Crystal & Symmetry & Theory & Rigidity modulus [GPa] & Young's modulus E [GPa] \\
\hline
ordered Mg3As0.5P1.5 & Ia-3, No. 206 & r2SCAN+rVV10 & 34 & 87 \\
GaAl3Ge4As4O24 & Cmm2 & r2SCAN+rVV10 & 153 & 381 \\
Ti5Nb3SnO & C2221 & PBEsol & 56 & 150 \\
Nb6O & Pmma, No. 51 & r2SCAN & 52 & 142 \\